InTaS2 (P63/mmc) was studied in r2SCAN meta-GGA, where its states at the Fermi level equals 0.35 per eV per atom.
Within r2SCAN meta-GGA, Ti₂Ta₄Si₃C₃ (C2/c) is found to have a states at the Fermi level of 0.45 per eV per atom.